First-principles data

ceria (cerium dioxide) (Fm-3m)
functional: r²SCAN
Eg (r2SCAN, 300 K): 1.75 eV
observed: band gap 3.2 eV (bulk)